* GaInO4Zn (No. 10), nearest-neighbor Hf_{In}–V_{In} pair, ordered-cation model, ground-state structure for each q: HSE06 (remark: the supercell may bias an open shell's anisotropy; not checked against measurements) Fermi level above EV at which the stable charge state changes between -1 and -2, for a hydrostatic volume change of -1.5% 1.258 eV, Fermi level above EV at which the stable charge state changes between -1 and -2, for a hydrostatic volume change of +1.5% 1.293 eV, ε(-1/-2) − E_VBM at -2% biaxial (001) strain 1.331 eV, ε(-1/-2) − E_VBM at +2% biaxial (001) strain 1.207 eV, ε(-1/-2) − E_VBM under [100] uniaxial stress at -1% strain 1.289 eV, ε(-1/-2) − E_VBM under [100] uniaxial stress at +1% strain 1.260 eV
* β-Si3N4 (P63/m), Cr on Si's site, in its lowest form at each charge: HSE06 (remark: the supercell may bias an open shell's anisotropy; not checked against measurements) Fermi level above EV at which the stable charge state changes between -1 and -2, for a hydrostatic volume change of -1.5% 4.273 eV, Fermi level above EV at which the stable charge state changes between -1 and -2, for a hydrostatic volume change of +1.5% 4.089 eV, ε(-1/-2) − E_VBM at -2% biaxial (001) strain 4.467 eV, ε(-1/-2) − E_VBM at +2% biaxial (001) strain 3.871 eV, Fermi level above EV at which the stable charge state changes between -1 and -2, for the lowest-energy defect orientation at -1% strain under uniaxial stress along [100] 4.177 eV, Fermi level above EV at which the stable charge state changes between -1 and -2, for the lowest-energy defect orientation at +1% strain under uniaxial stress along [100] 4.120 eV
* monoclinic HfO2 (No. 14), nearest-neighbor Al_{Hf}–N_{O} pair, charge-state-specific ground-state geometry: HSE06 (remark: the supercell may bias an open shell's anisotropy; not checked against measurements) Fermi level above EV at which the stable charge state changes between +3 and +2, for a hydrostatic volume change of -1.5% 1.488 eV, Fermi level above EV at which the stable charge state changes between +3 and +2, for a hydrostatic volume change of +1.5% 1.600 eV, ε(+3/+2) − E_VBM at -2% biaxial (001) strain 1.585 eV, ε(+3/+2) − E_VBM at +2% biaxial (001) strain 1.536 eV, ε(+3/+2) − E_VBM under [100] uniaxial stress at -1% strain 1.590 eV, ε(+3/+2) − E_VBM under [100] uniaxial stress at +1% strain 1.486 eV
* monoclinic O2Zr, Pd_{Zr} center, charge-state-specific ground-state geometry: HSE06 (remark: the supercell may bias an open shell's anisotropy; not checked against measurements) Fermi level above EV at which the stable charge state changes between -1 and -2, for a hydrostatic volume change of -1.5% 2.399 eV, Fermi level above EV at which the stable charge state changes between -1 and -2, for a hydrostatic volume change of +1.5% 2.319 eV, ε(-1/-2) − E_VBM at -2% biaxial (001) strain 2.795 eV, ε(-1/-2) − E_VBM at +2% biaxial (001) strain 2.100 eV, ε(-1/-2) − E_VBM under [100] uniaxial stress at -1% strain 2.372 eV, ε(-1/-2) − E_VBM under [100] uniaxial stress at +1% strain 2.351 eV